The reaction C2H5* → C2H5(g) (desorption of a radical) at a surface Ga atom on otherwise clean GaAs(110) (a neighbouring As bears nothing, 1.35 nm² cell) was studied in r2SCAN+rVV10, where its length of the Ga-C bond before it breaks equals 1.98 Å.